First-principles data

crystal	symmetry	system	theory	remark	result
SrPd6Ga4	P-6m2, no. 187	-	r2SCAN	-	magnetic moment 0.0 μ_B/atom
ScZr2N3	C2/m, no. 12	-	r2SCAN	-	modulus of elasticity in shear 172 GPa; elastic modulus 418 GPa
K2HgO2	I4/mmm, no. 139	H in an interstitial position (H(i))	the study of a defect in DD-RSH-CAM (on r²SCAN's structures)	-	acceptor charge transition level (CTL) of the defect above EV in DD-RSH-CAM 4.12 eV; DD-RSH-CAM depth of the defect's deepest level from the nearer band edge 1.63 eV; DD-RSH-CAM donor ionization energy of interstitial hydrogen (level below EC) 1.63 eV
zinc germanate(210) surface	Pnma, no. 62	-	r2SCAN	-	ionization potential 7.4 eV
Li4F3	R-3m, no. 166	-	r²SCAN+D4	-	E_f -2.7 eV per atom
TiGeO4	Cmmm, no. 65	-	r2SCAN	-	E_f -2.6 eV per atom
NaNi5Ge3	Cmcm, no. 63	-	r2SCAN	-	modulus of elasticity in shear 43 GPa; elastic modulus 116 GPa
beta-Zn2V2O7	C2/m	Ti on V's site	the study of a defect (r²SCAN, against HSE06's band edges, with one trapped carrier's self-interaction removed)	-	ΔEf of the defect at midgap under optimal growth conditions for its formation 1.02 eV; mid-gap defect formation energy minimised over sites and allowed chemical potentials 1.02 eV
VWO4	Pbcn, no. 60	-	r²SCAN+U	-	E_f -2.3 eV per atom
Ag2GaBS4	I-4, no. 82	-	r2SCAN	-	magnetic moment 0.0 μ_B/atom
LiLaAl	Pnma, no. 62	-	r2SCAN	-	E_f -0.2 eV per atom
Li2CoTi4O4(PO4)4	P1, no. 1	-	r²SCAN+U	the magnetic order is undecided	max. atomic moment 2.60 μB; magnetic polarization J 0.10 T; energy by which FM order is favored over the best competing order 0.0 meV per magnetic atom